- interstitial C at the Σ3 (111)[1-10] symmetric tilt grain boundary in fluorite NiSi2, one solute per 0.88 nm² of boundary area: r2SCAN (remark: not checked against measurements) segregation energy from an interstitial site in bulk NiSi2 (negative if bound) (most stable site) -1.35 eV